First-principles data

iron osmium aluminum silicide (Fe8OsAl6Si9) (space group P-1) was studied in LAK, where its computed LAK band gap equals 0.49 eV.